{"compound": "GaPt4Sc5", "space_group": "#123", "method": "r²SCAN", "lattice constant a [Å]": 3.305, "lattice constant c [Å]": 16.43, "density [g/cm³]": 9.944, "mean distance to the nearest neighbour [Å]": 2.833, "shortest distance between two atoms [Å]": 2.800}
{"compound": "N6Sc3TaTi2", "space_group": "#12", "method": "r²SCAN", "lattice constant a [Å]": 5.343, "lattice constant b [Å]": 9.257, "lattice constant c [Å]": 5.390}